DFT results

quaternary Heusler MnFeCoSi; r2SCAN-L (remark: doubtful: it includes the strain energy of another functional's geometry); ΔH_mix relative to Mn2CoSi (F-43m) and Fe2CoSi (F-43m): -24.95 meV per atom